* wurtzite CdTe: PET-MAD-S 1.6 (machine-learned potential) elastic constant C44 10.96 GPa, Poisson's ratio (Hill average) 0.343, longitudinal speed of sound in a polycrystal 3.138 km/s, transverse speed of sound in a polycrystal 1.533 km/s, elastic Debye temperature 156.4 K; vs measured: CdTe (sphalerite, F-43m): Debye temperature 158 K (best fit to thermal property data); CdTe (zincblende, F-43m): Poisson's ratio 0.41, longitudinal speed of sound 3.35 km/s, transverse speed of sound 1.7 km/s (300 K)